hybrid DFT (HSE06) predicts that a neutral H interstitial in Ba2Pd3AgSb4 (P-4m2) (30-atom cell) has a density of states within about 0.4 eV of the Fermi level of 0.348 states/eV per atom.